Simulation summary

formula	symmetry	case	theory	remark	result
a-InGaZnO4 obtained at a quenching rate of 270 K ps⁻¹	-	Ga atom (neighbours O at 1.87, 1.88 and 1.91 Å; H at 1.52 Å; nearest metal Ga at 2.89 Å; 1.52 Å from the defect) at interstitial H (charge -1; as H on metal; nearest metals Ga at 1.5 Å, Zn at 2.5 Å, In at 2.6 Å, Zn at 2.9 Å and In at 3.3 Å)	r2SCAN	such values missed their lab check; a learned potential made the glass; usually not the lowest form at this charge	⁷¹Ga quadrupole coupling C_Q (eQV_zz/h) -35.7 MHz; η_Q 0.54
gas-phase ion-pair formation e⁻ + Nb(NtBu)F3 → Nb(NtBu)F2⁺ + F⁻ + e⁻	-	-	B2GP-PLYP-D3(BJ)//ωB97X-D3(BJ)	not checked against measurements	thermochemical threshold at 0 K 10.37 eV
Si2N2O	Cmc21	Bi on Si's site, charge +1	r2SCAN	such values missed their lab check; the frozen core may make Si's shifts 10 to 20% too large	initial-state chemical shift of the silicon 2p binding energy with respect to the defect-free host, averaged over 2 atoms 3.1 Å from the defect centre (3rd of 3 environments at that distance in descending order of value) 0.67 eV; initial-state ΔE_B(Si 2p) w.r.t. perfect crystal (one atom at r = 3.1 Å from defect center, 2nd highest value of 3 site types at this r) 0.71 eV; initial-state Si 2p core-level binding-energy shift relative to the perfect crystal (single atom 3.1 Å from the defect center, highest value among 3 inequivalent sites at that distance) 0.77 eV; Si 2p binding energy shift from the defect-free crystal in the initial-state approximation, for one atom 3.2 Å from the defect centre (lower value of 2 site types at this distance) 0.57 eV; initial-state Si 2p core-level binding energy shift relative to the pristine crystal for an atom 3.2 Å from the defect center (higher value of 2 inequivalent site types at that distance) 0.72 eV; defect-induced change in the 2p binding energy of one silicon atom 3.3 Å from the center of the defect (initial-state model, relative to the perfect crystal) 0.72 eV
decomposition of surface-bound C2H4 to 2 surface-bound CH2 fragments on the Rh(211) facet	-	-	r²SCAN+rVV10//rev-vdW-DF2	not checked against measurements; the slab's lower magnetic state isn't used	ΔE_r (each adsorbed species calculated separately) 0.30 eV
bare (100) face of TiN	-	reaction [C2H5O]* + RuCp2 → C5H5* + [C2H5O]Ru(C5H5) (RuCp2 = bis(cyclopentadienyl)ruthenium) at a full inhibitor layer of ethanol (bound by EtOH → C2H5O* + ½ H2; 6.7 per nm²), 1.78 nm² cell, gas at 10 Pa	transition-state theory on rev-vdW-DF2//r²SCAN+rVV10	not checked against measurements; from a constrained structure, not a true saddle; the final products' energy is unknown; with estimated vibrations	log10(net TOF / s⁻¹) at 150 °C, without competing reactions -78.7; log10(net TOF / s⁻¹) at 250 °C, without competing reactions -63.6; log10(net TOF / s⁻¹) at 350 °C, without competing reactions -53.3
amorphous InGaZnO_x (In/Ga/Zn molar ratio 1/3/6)	-	Zn atom (bonded to 4 O; 3.72 Å from the defect) at interstitial H (charge -1; as a hydroxyl; nearest metals Zn at 2.4 Å, Zn at 2.5 Å, Zn at 2.6 Å, Ga at 2.6 Å and Zn at 3.0 Å)	LAK on r²SCAN geometries	such values missed their lab check; a learned potential made the glass; metals trap two of the electrons, and in HSE06 such forms are almost never as stable as charge +1; includes a lasting rearrangement of the glass	zinc-67 quadrupolar coupling C_Q 23.6 MHz
reaction MoHCp(CO)3(g) + 5 H2O2(g) → Mo(s) + 5 CO2(g) + 3 CO(g) + 8 H2(g)	-	-	ωB97M-V with measured sublimation enthalpies	this method missed its lab check	ΔH_rxn(298 K) -13.31 eV
the aqueous cleavage of the Si-N bond of Si(NH2)3-N(SiH3)2 (a cluster model of silicon nitride) by water (helped by H2PO4⁻)	-	3 further explicit waters, etchant at 1 mol/L, associative path	ωB97M-V/C-PCM//B3LYP-D4	this method missed its lab check; the change with temperature is unreliable; probably overstates the barrier, as another protonated group would leave first; a lower path may exist; ωB97M-V's Si-N barriers are far below those from measured etch rates	log10 of the Eyring rate constant per bond (s⁻¹) at 80 °C and 1 M etchant -5.9; log10 of the Eyring rate constant per bond (s⁻¹) at 160 °C and 1 M etchant -2.2
1,3-CHD/Ni(111)	-	chd: 1,3-cyclohexadiene	rev-vdW-DF2	this method missed its lab check on binding energies	ΔG of adsorption at 200 °C and a pressure of 10 Pa, harmonic adsorbate model -0.50 eV; ΔG of adsorption at 300 °C and a pressure of 10 Pa, harmonic adsorbate model -0.22 eV; ΔG of adsorption at 400 °C and a pressure of 10 Pa, harmonic adsorbate model 0.05 eV
clean (100) surface of silicon with p(2×2) ordering of buckled dimers	-	N atom (bonded to 2 C, and to Si of the surface) of intact adsorbed pyridine, coverage 0.85 per nm²	PBEsol ΔSCF on r²SCAN+rVV10 geometries	not checked against measurements; less sure, as electrons probably drifted into a level that the hole pulls down	core-level N 1s binding-energy shift (relative to N bonded to 2 C in gaseous pyridine) 0.65 eV
diamond-cubic germanium	Fd-3m, cubic	In-H pair (In_Ge–H_i), at the measured lattice, charge 0, Cs symmetry, local vibrational mode: the 2nd highest of 3	r2SCAN	the cell may be too small	H→D isotope shift of the defect's harmonic vibrational frequency -188.7 cm-1; ratio of harmonic wavenumbers before and after replacing the H atom in the defect with deuterium 1.376
bare Pt(111) facet	-	reaction SiMe3* → SiMe2* + Me* (further dissociation; following SiMe3(NMe2) → SiMe3* + NMe2*; the grafted Si is bonded to one Pt of the surface), 1.07 nm² cell	transition-state theory on r²SCAN+rVV10	not checked against measurements; its electronic state is in doubt	common logarithm of the rate constant in s⁻¹ for going from the path's initial state over the barrier at 100 °C 5.7; common logarithm of the rate constant in s⁻¹ for going from the path's initial state over the barrier at 200 °C 7.1; common logarithm of the rate constant in s⁻¹ for going from the path's initial state over the barrier at 300 °C 8.1; common logarithm of the rate constant in s⁻¹ for going from the path's initial state over the barrier at 400 °C 8.7
surface of monoclinic P21/c HfO2 cut parallel to the (111) plane	-	with water at a chemical potential of -1.5 eV from a free molecule's energy at 0 K, lowest termination found	r²SCAN+rVV10	this method missed its lab check	surface energy 1.51 J/m²
amorphous indium-zinc oxide (1:1 In:Zn)	-	Zn atom (neighbours O at 1.94, 1.99, 2.07 and 2.21 Å; H at 1.78 Å; nearest metal In at 3.05 Å; 1.78 Å from the defect) at interstitial H (charge 0; as H on metal; nearest metals Zn at 1.7 Å, Zn at 1.8 Å, In at 2.4 Å, Zn at 3.2 Å and In at 3.3 Å)	LAK on r²SCAN geometries	a learned potential made the glass; the structure isn't a minimum in HSE06; this form is never the stable one in HSE06	local s spin magnetization inside the PAW sphere -0.009 electrons; p component of the local spin magnetization in the PAW sphere 0.005 electrons; on-site d spin population (PAW sphere) 0.062 electrons
Ni adatom on freestanding N-doped divacancy graphene with 4 N atoms substituted at the vacancy edge	-	where it lands	r²SCAN+rVV10	this method missed its lab check	distance from the sheet's mid-plane 0.01 angstrom
β-silicon nitride	-	Ir interstitial defect (Ir_i), net spin 0 μB at charge -1 and 1 μB at charge -2	DD-r²SCAN	one charge is never the lowest (negative U)	ΔQ (-1/-2) 9.26 amu^½ Å; max. atomic displacement, -1/-2 0.56 angstrom
Ru (0001), bare	-	reaction MoO2Br2 → MoO2Br* + Br*, 1.01 nm² cell	RPBE//r²SCAN+rVV10	not checked against measurements	energy change of reaction from isolated reactants to adsorbed products -1.99 eV
AlMe3 adsorbed on zinc-blende ZnS(110), with one H2S for each top Zn, a third of them split into SH and H	-	coverage 0.82 per nm², intact	HSE06-D3//r²SCAN+rVV10	not checked against measurements; counts from the monomer, though the vapour can be largely dimers	ΔE_ads (negative means binding) -1.06 eV
wurtzite gallium nitride	-	Co hopping between interstitial positions, path: the lowest for long-range travel within one plane, charge +2	HSE06	the supercell may bias an open shell's anisotropy; not checked against measurements	strain derivative of the migration barrier for biaxial strain in the (001) plane (tensile positive) -22 meV/%; minimum strain derivative of the migration barrier over orientations, uniaxial stress along [100] (tensile strain positive) -31 meV/%; max. dE_m/dε over orientations (uniaxial stress ∥ [100], tensile ε > 0) 40 meV/%
(Si, Ti)-codoped t-ZrO2 (P42/nmc) with dopants on 6.25% and 6.25% of cation sites, respectively	-	stress-free, one quasi-random Zr28Si2Ti2O64 cell	r²SCAN+rVV10	the tetragonal cell is distorted, and is tetragonal only on average; the cell is held, and may deform if free	Z*(Si), mean 3.93 e; Z*(Zr), mean 5.43 e; Z*(Ti), mean 5.37 e; Z*(O), mean -2.66 e
the gas-phase reaction Al(iPr-amd)Cl2 → Al(CH3)Cl2 + CH3CH(CH3)NCNCH(CH3)CH3	-	iPr-amd: N,N'-diisopropylacetamidinate	PBE0-D3(BJ)	the same calculation in ωB97M-V missed its lab check on main-group barriers; the saddle lies below the separated products; a bond opens before this saddle, over an unknown barrier	activation enthalpy of an individual reaction step at 298 K 248.1 kJ/mol; ΔS‡ at 298 K and 1 bar for one step 6 J/(mol K)
transition state for diffusion of O into the Al-terminated θ-CuAl2(001) surface	-	the most weakly bound atom of an adsorbed layer of 9.6 O atoms/nm² (7 per cell), with the others left on the surface, between its most stable site on the surface and that up to 2.15 Å deep	rev-vdW-DF2	the layer reconstructs the surface, and other reconstructions may be lower; a whole plane shifted sideways, so it may depend on the slab's size	vibrational wavenumber of O in the frozen host (lower of two modes normal to the path) 361 cm-1; higher of the two O vibrational frequencies perpendicular to the path (host atoms fixed) 506 cm-1
Co(PF2)(PF3)2(a) → Co(PF3)2(a) + PF2(a), CoAl(110), Al/Co termination	-	-	harmonic transition-state theory on optB88-vdW//rev-vdW-DF2	the same calculation in rev-vdW-DF2 missed its lab check on barriers; the program warned about an electronic state; no saddle, as the path falls straight to the products	log10 of the forward rate constant in s⁻¹ at 200 °C 7.1; log10 of the forward rate constant in s⁻¹ at 300 °C 8.0; log10 of the forward rate constant in s⁻¹ at 400 °C 8.7
P42/nmc tetragonal ZrO2, Yb on 12.5% of cation sites, compensating O vacancies on 3.12% of O sites	-	stress-free, one quasi-random Zr28Yb4O62 cell	r²SCAN+rVV10	-	average Bader charge of Yb 2.24 e; average Bader charge of Zr 2.69 e; average Bader charge of O -1.36 e